Simulation summary

crystal & functional & remark & result \\
\hline
zinc substituting for boron next to an adsorbed hydrogen atom in suspended monolayer h-BN & r²SCAN+rVV10 & depends on the cell's size; a lower bound, as the guest's own compounds aren't counted; not checked against measurements & neutral defect formation energy under B-rich conditions, with Zn referenced to hcp Zn and H to H2 gas 5.08 eV; neutral defect formation energy under N-rich conditions, with Zn referenced to hcp Zn and H to H2 gas 2.39 eV \\
Co on W's site beside O on Se's site in free-standing monolayer 2H-WSe2 & HSE06 & a hybrid suits the metal reservoir poorly; a lower bound, as the guest's own compounds aren't counted; not checked against measurements & neutral defect formation energy under W-rich conditions, with Co referenced to hcp Co and O to O2 gas 0.70 eV; neutral defect formation energy under Se-rich conditions, with Co referenced to hcp Co and O to O2 gas -0.27 eV \\